Calculated properties

[r2SCAN molecular dynamics] bare rutile GeO2(110), recoil ejection of Ge from the surface, kick along the outward normal to the Ge atom, which has 5 Ge-O bonds to the surface and lies 1.48 Å below the highest atom, 1.07 nm² cell at 0 K, one trajectory after a recoil of 15.68 eV: out-of-plane kinetic energy of the germanium atom at 8.43 fs = 13.89 eV, out-of-plane kinetic energy of the germanium atom at 17.68 fs = 11.73 eV, out-of-plane kinetic energy of the germanium atom at 25.95 fs = 10.33 eV, out-of-plane kinetic energy of the germanium atom at 36.53 fs = 8.80 eV, out-of-plane kinetic energy of the germanium atom at 48.42 fs = 6.35 eV, out-of-plane kinetic energy of the germanium atom at 60.22 fs = 4.35 eV